crystal & case & theory & remark & ΔE_seg, most stable site, referenced to the like site in bulk CuAl2 (negative for binding) [eV] \\
\hline
Sn substituting for Cu at the Σ5 (310)[001] symmetric tilt grain boundary in θ-CuAl2 & 1.1 solute atoms per nm² & PBEsol & not checked against measurements; may include another fault beside the boundary & -0.24 \\